{"compound": "Li₂HfAs₂", "space_group": "P3̄m1, #164", "method": "r2SCAN+rVV10", "ρ [g/cm3]": 6.26, "decomposition energy (negative if stable) [meV per atom]": -38, "E_coh [eV atom⁻¹]": 4.19, "DOS at EF [per eV per atom]": 0.05}
{"compound": "ordered GaTiTa₀.₇₅Nb₀.₂₅O₆", "space_group": "Pm, #6", "method": "r2SCAN+rVV10", "ρ [g/cm3]": 6.45, "decomposition energy (negative if stable) [meV per atom]": 25, "E_coh [eV atom⁻¹]": 6.55}